Calculated properties

PBEsol run on Mo3Te4 (R-3), N substituting for Te (3-fold site), 1 in 16 finished: substitution energy E_sub = 0.9 eV
WC run on LaY₅As₃P₃ (Cm) finished: D(E) averaged from about 0.4 eV below to about 0.4 eV above E_F = 0.135 states/eV per atom
HSE06 run on HgZn₆Te₇ (P1), neutral Te vacancy (site 2 of 7), 28-site supercell finished: calculated largest eigenvalue gap in the neighborhood of the Fermi level = 1.772 eV, calculated energy gap between occupied and unoccupied states = 1.772 eV
LDA run on CuS₂ (copper disulfide) (Pa3̄), neutral Cu-on-S antisite, sulfur-rich, 24 atoms/cell (remark: doubtful: it includes the strain energy of another functional's geometry) finished: ΔE_f = 2.8 eV
r2SCAN run on A15 V₃Al, substitutional Nb impurity at the Al site, 25% Nb-doped finished: D(E) averaged from about 0.4 eV below to about 0.4 eV above E_F = 1.199 states/eV per atom
r²SCAN+rVV10 run on Cs2AgF5 (P4/mmm), Ba substituting for Cs, 25% Ba (remark: doubtful: the cells may be in different spin or electronic states, so their differences needn't come from the stated change) finished: calculated largest eigenvalue gap in the neighborhood of the Fermi level = 3.384 eV, calculated energy gap between occupied and unoccupied states = 0.000 eV
r2SCAN run on Mg2Cu3Ge (P63/mmc), Li substituting for Mg, 1 in 12 finished: lattice parameter a = 5.012 angstrom, unit cell dimension c = 7.955 angstrom, average bond length at the dopant site (16 nearest neighbors) = 2.926 angstrom, relative change in volume per atom = -0.448 %
r²SCAN+D3(BJ)-ATM run on InGa₅P₄As₂ (Cm), neutral Ga vacancy (site 3 of 5), 36-site supercell finished: total magnetization of the cell = 1.074 μB, maximum local spin moment = 0.258 μB
PBEsol run on ZnCd₃Hg₄Te₈ (Cm) finished: volumetric mass density = 6.848 g/cm^3, mean nearest-neighbour (NN) spacing = 2.771 angstrom, lattice parameter a = 30.98 angstrom, lattice parameter b = 4.561 angstrom, unit cell dimension c = 7.901 angstrom, β angle of the conventional unit cell = 104.8 deg
r²SCAN+D4 run on BiSbSeTe₂ (R3̄m), 2D sheet, layer count 3 finished: cleaving energy = 0.3 J m⁻²
r²SCAN+SOC run on Y₈ZnAl₂ (P1̄), substitutional Lu impurity at the Y site (next to 2 Al, 10 Y and 1 Zn), on 1 of 24 sublattice sites finished: D(E) averaged from about 0.4 eV below to about 0.4 eV above E_F = 0.957 states/eV per atom
HSE06 run on CaV₂O₆ (calcium metavanadate) (C2/c), (110) facet, t_film = 14.0 Å finished: valence band maximum below the vacuum level = 7.9 eV